Calculated properties

Within the study of doping limits (r2SCAN+rVV10, against HSE06's band edges), Ge2TeS [P63mc] is found to have a p-type doping limit relative to the valence band maximum of -0.72 eV and a depth of the n-type pinning level below the bottom of the conduction band of 0.48 eV.
Within the study of doping limits (r2SCAN, against HSE06's band edges), Sn3HfO8 [#65] is found to have a p-type doping limit relative to the valence band maximum of 0.64 eV.
Within the study of doping limits (r2SCAN+rVV10, against HSE06's band edges), Sn2KRbO3 [#166] is found to have a p-type doping limit relative to the valence band maximum of -0.81 eV and a depth of the n-type pinning level below the bottom of the conduction band of -0.02 eV.
ZnSc4Ga2GeS12 [P21] was studied in the study of doping limits (r2SCAN, against HSE06's band edges), where its p-type doping limit relative to the valence band maximum equals 1.28 eV, its depth of the n-type pinning level below the bottom of the conduction band equals 0.74 eV and its lesser of the p-type doping limit above EV and the n-type doping limit below EC equals 0.74 eV.
Sr2PtO3 [Imm2] was studied in the study of doping limits (r2SCAN+rVV10, against HSE06's band edges), where its p-type doping limit relative to the valence band maximum equals -1.49 eV and its depth of the n-type pinning level below the bottom of the conduction band equals 0.95 eV.
Within the study of doping limits (r2SCAN, against HSE06's band edges), OsSbP [#14] is found to have a p-type doping limit relative to the valence band maximum of -0.40 eV and a depth of the n-type pinning level below the bottom of the conduction band of -0.14 eV.
Within the study of doping limits (r2SCAN, against HSE06's band edges), delafossite ScAgO2 [#166] is found to have a p-type doping limit relative to the valence band maximum of -0.58 eV and a depth of the n-type pinning level below the bottom of the conduction band of 1.07 eV.
HfBaTe3 [#62] was studied in the study of doping limits (r2SCAN+rVV10, against HSE06's band edges), where its p-type doping limit relative to the valence band maximum equals -0.86 eV and its depth of the n-type pinning level below the bottom of the conduction band equals -0.78 eV.
Ga2MgGeP4 [#31] was studied in the study of doping limits (r2SCAN, against HSE06's band edges), where its p-type doping limit relative to the valence band maximum equals 0.68 eV, its depth of the n-type pinning level below the bottom of the conduction band equals 0.73 eV and its lesser of the p-type doping limit above EV and the n-type doping limit below EC equals 0.68 eV.
Sc3Au2AgO6 [#63] was studied in the study of doping limits (r2SCAN, against HSE06's band edges), where its p-type doping limit relative to the valence band maximum equals -1.28 eV and its depth of the n-type pinning level below the bottom of the conduction band equals 1.73 eV.
Al2MgSe4 [#82] was studied in the study of doping limits (r2SCAN+rVV10, against HSE06's band edges), where its p-type doping limit relative to the valence band maximum equals 1.09 eV and its depth of the n-type pinning level below the bottom of the conduction band equals 0.58 eV.
ZnMg3TeSe3 [#156] was studied in the study of doping limits (r2SCAN+rVV10, against HSE06's band edges), where its p-type doping limit relative to the valence band maximum equals -0.44 eV, its depth of the n-type pinning level below the bottom of the conduction band equals 0.21 eV and its larger of the doping-limit offsets EC − E_lim(n) and E_lim(p) − EV equals 0.21 eV.